DFT-r2SCAN gives the Al-F complex (substitutional Al and off-center substitutional F on two Ir sites) in iridium (Ir) in Fm-3m (1.81 Å pair in a 108-site cell, parent sites 2.72 Å apart, no host atom common to both first shells, F–Ir coordination number 2) a nearest F–Ir separation of 2.21 angstrom and an off-centre shift of fluorine relative to its lattice site of 1.18 angstrom.